{"compound": "Ba5TaN4F2", "space_group": "Cm", "system": "P substituting for N (4-fold site), 1 in 12", "method": "PBEsol", "remark": "doubtful: it relaxed to a cell whose proportions differ from the given one's by over 8%", "substitutional energy [eV]": 0.42}
{"compound": "MnWO4", "space_group": "P-1", "system": "Cu dopant on a Mn site (CuMn), substitution level 1/6", "method": "optB88-vdW", "remark": "doubtful: it includes the strain energy of another functional's geometry", "substitutional energy [eV]": 2.09}
{"compound": "In7AlP2Sb6", "space_group": "Pm", "system": "Mg dopant on an In site (MgIn) (site 3 of 7), substitution level 1/14", "method": "HSE06", "remark": "doubtful: it includes the strain energy of another functional's geometry", "substitutional energy [eV]": 0.05}
{"compound": "L12 Fe3Pt", "space_group": "Pm-3m", "system": "vanadium dopant on a Pt site, substitution level 1/8", "method": "BEEF-vdW", "remark": "doubtful", "substitutional energy [eV]": 0.63}
{"compound": "HfTa2WSi2", "space_group": "Fmm2", "system": "Al dopant on a Si site (AlSi), substitution level 1/12", "method": "PET-OMAD-S (machine-learned potential)", "substitutional energy [eV]": 1.22}
{"compound": "AuSb3Se3", "space_group": "P21/m", "system": "Bi dopant on a Sb site (BiSb) (next to 2 Au and 3 Se), substitution level 1/12", "method": "rev-vdW-DF2", "remark": "doubtful: it includes the strain energy of another functional's geometry", "substitutional energy [eV]": -0.02}
{"compound": "HfCoSi", "space_group": "Pnma", "system": "Ag substituting for Hf, 1 in 8", "method": "HSE06", "substitutional energy [eV]": 2.83}
{"compound": "Ga8TeSe4S3", "space_group": "P3m1", "system": "Sn dopant on a Ga site (SnGa) (site 1 of 8), substitution level 1/24", "method": "r2SCAN+D3(BJ)", "substitutional energy [eV]": 1.70}
{"compound": "pyrite-type PdN2", "system": "Y dopant on a Pd site (YPd), substitution level 1/8", "method": "HSE06", "remark": "doubtful: it includes the strain energy of another functional's geometry", "substitutional energy [eV]": -3.18}
{"compound": "InSiS3", "space_group": "P-31m", "system": "Al substituting for Si, 1 in 6", "method": "LDA", "remark": "doubtful: it includes the strain energy of another functional's geometry", "substitutional energy [eV]": 0.46}
{"compound": "Ta3Si", "space_group": "P1", "system": "Ti substituting for Ta (4-fold site), 1 in 24", "method": "PET-OMat-S (machine-learned potential)", "substitutional energy [eV]": -0.24}
{"compound": "MnPd6Bi", "space_group": "P4/mmm", "system": "Ni dopant on a Pd site (NiPd) (next to 2 Bi, 2 Mn and 8 Pd), substitution level 1/24", "method": "HSE06", "remark": "doubtful: it includes the strain energy of another functional's geometry", "substitutional energy [eV]": 0.12}
{"compound": "antifluorite Mg2Si", "system": "Cl dopant on a Si site (ClSi), substitution level 1/16", "method": "PBEsol", "remark": "doubtful", "substitutional energy [eV]": -0.29}
{"compound": "beta-InSe", "space_group": "P63/mmc", "system": "Lu dopant on an In site (LuIn), substitution level 1/16", "method": "r2SCAN+D3(BJ)", "substitutional energy [eV]": -1.41}
{"compound": "wurtzite ZnSe", "space_group": "P63mc", "system": "Sn dopant on a Zn site (SnZn), substitution level 1/18", "method": "r²SCAN", "substitutional energy [eV]": 2.21}
{"compound": "Ag2S", "space_group": "Cmcm", "system": "Hg dopant on an Ag site (HgAg) (6-fold site), substitution level 1/16", "method": "optB88-vdW", "remark": "doubtful: it includes the strain energy of another functional's geometry", "substitutional energy [eV]": 0.87}